First-principles data

r2SCAN+rVV10 run on B- and P-doped silica glass with B:P:Si = 3:2:14 (simulated as Si28B6P4O75), reaction P-O + H2O → P-OH + H-O of one molecule with one P-O bond, at one 1.58 Å bond picked for a low transition state, with the attacked P bonded to 4 O, and the leaving O to 1 P and 1 Si at an angle of 131° to the bond, at the transition state (remark: the glass is a bond-switching model; other bonds change too; the highest of 3 saddles; the H passes by way of another atom; a higher saddle may lie on the way) finished: QTAIM charge of the attacked P center = 3.76 e, partial charge (Bader) on the leaving O = -1.52 e, net atomic charge of the molecule's O from Bader analysis = -1.42 e, transferred-H Bader charge = 0.69 e